{"compound": "rock-salt scandium monosulfide", "system": "Li-for-Sc substitution, x_Li = 25%", "method": "TM", "D(E) averaged from about 0.4 eV below to about 0.4 eV above E_F [states/eV per atom]": 0.279}
{"compound": "Sr₂GeTe₄", "space_group": "Ama2", "system": "neutral Te vacancy (site 2 of 3), 28-atom supercell", "method": "TPSSh", "computed maximum bandgap in the neighbourhood of the Fermi energy [eV]": 1.079, "computed energy of the lowest unoccupied state relative to the highest occupied state [eV]": 1.079}